Calculations on SrTeO3 (space group P1) with DD-r2SCANH with spin-orbit coupling yield a theoretical band gap of 6.3 eV.

Calculations on CdBaS₂ (space group Cmc2₁) with vdW-DF-cx yield a theoretical band gap of 1.7 eV.

With HSE06, we obtain for Li8HfO6 (space group R-3) a theoretical band gap of 7.1 eV.

Calculations on SrGaAsO (space group R3m) with HSE06 yield a theoretical band gap of 1.9 eV.

With HSE06, we obtain for CuLiS (space group Cmcm) a theoretical band gap of 2.2 eV. In experiments on CuLiS (phase not stated), the optical gap is 2.5 eV (forbidden direct transition assumed, sputtered film, optical transmission and reflection).

Calculations on InNaBr₂ (space group Cmcm) with HSE06 yield a theoretical band gap of 1.3 eV.

With r²SCAN, we obtain for Li3AlF6 (space group C2/m) a theoretical band gap of 9.2 eV.

With HSE06, we obtain for Zn₂AsPSe₆ (space group R3) a theoretical band gap of 1.9 eV.

Calculations on PdK₂Te₂ (space group Immm) with HSE06 yield a theoretical band gap of 1.1 eV.

Calculations on MgLi₃N (space group P3̄m1) with r²SCAN yield a theoretical band gap of 0.0 eV.

Calculations on IrAlO₄ (space group Cmmm) with r²SCAN yield a theoretical band gap of 0.0 eV.

Calculations on AuLiAs (space group F4̄3m) with r²SCAN yield a theoretical band gap of 0.0 eV.